Computed values

Pt6GaSn (space group Fm-3m, #225) (P = 12 GPa) was studied in DFT-r2SCAN, where its D(E) averaged from about 0.2 eV below to about 0.2 eV above EF equals 0.450 states/eV per atom.